compound & space group & case & theory & remark & result \\
\hline
sapphire (aluminum(III) oxide) & - & Al-site Nb, charge state +1, total spin 1/2, approximate point group C1 & DD-PBE0 on HSE06 geometries & - & net spin on all the Al atoms 0.02 electrons; net spin on all the Nb atoms 0.77 electrons; net spin on all the O atoms 0.21 electrons \\
gas-phase abstraction Al(CH3CH(CH3)O)(CH3)2 + CF3 → Al(CH3CH(CH3)O)(CH2)(CH3) + CHF3 & - & - & ωB97X-D3(BJ) & - & Hirshfeld charge on the Al in the first product 0.58 e; C-H distance (new bond in the second product) 1.10 Å; C-H Mayer bond order (new bond in the second product) 0.99; Hirshfeld charge on the C in the second product 0.21 e \\
wurtzite aluminium nitride & P6$_3$mc & complex formed by a N vacancy and Al-site Sc, charge +2, spin 1/2, about Cs symmetry, nucleus: N with 4 Al at 1.82 to 1.91 Å, 4.71 Å from the atom with the most spin, mean of 2 alike & PBEsol on HSE06 geometries & - & isotropic ¹⁴N hyperfine coupling a 3.44 MHz; axial ¹⁴N hyperfine coupling b (A∥ = a + 2b) 1.28 MHz; quadrupole coupling eQVzz/h of ¹⁴N 0.28 MHz; net spin on the atom (in its Voronoi cell) 0.025 electrons \\
monoclinic HfO$_2$(001) after amination, with bridge-bonded NH$_2$ at 3.8 nm⁻² and bridge-bonded OH at 3.8 nm⁻² & - & C atom (bonded to 2 C and O) of intact adsorbed hexafluoroacetylacetone (enol), adsorbed at a surface density of 0.95 × 10¹⁴ per cm² & r2SCAN ΔSCF on r2SCAN+rVV10 geometries & its lab check passed, but had no case like this; the surface is metastable, as it has a lower form; at best metastable, as a reacted form is lower; a bond of the surface opens & core-level C 1s binding energy (from the vacuum level of the adsorbate-free surface, calibrated to one measured line) 291.21 eV \\